Computed values

- Ti8Sb [R-3]: r2SCAN mass density 5.18 g cm⁻³, energy above the lowest-energy combination of other phases 33 meV per atom, cohesive energy per atom 4.61 eV atom⁻¹, D(E_F) 0.55 per eV per atom
- O48Pb15ReZr16 [#8]: r2SCAN mass density 7.91 g cm⁻³, energy above the lowest-energy combination of other phases 90 meV per atom, cohesive energy per atom 6.12 eV atom⁻¹
- Ga4AsP3 [P-43m]: r2SCAN mass density 4.45 g cm⁻³, energy above the lowest-energy combination of other phases 6 meV per atom, cohesive energy per atom 3.55 eV atom⁻¹
- BC3Ti4 [#221]: r2SCAN mass density 4.74 g cm⁻³, cohesive energy per atom 6.78 eV atom⁻¹, D(E_F) 0.244 per eV per atom
- AgHg2InSe4 [#121]: r2SCAN mass density 6.77 g cm⁻³, cohesive energy per atom 2.43 eV atom⁻¹, D(E_F) 0.003 per eV per atom
- KPt2Se3 [P-3m1]: r2SCAN+rVV10 mass density 7.33 g cm⁻³, energy above the lowest-energy combination of other phases 6 meV per atom, cohesive energy per atom 4.25 eV atom⁻¹
- O5SiW [#62]: r2SCAN mass density 4.83 g cm⁻³, energy above the lowest-energy combination of other phases 53 meV per atom, cohesive energy per atom 6.40 eV atom⁻¹
- Al5FeMn4 [#123]: r2SCAN mass density 4.99 g cm⁻³, energy above the lowest-energy combination of other phases 12 meV per atom, cohesive energy per atom 3.86 eV atom⁻¹, D(E_F) 0.46 per eV per atom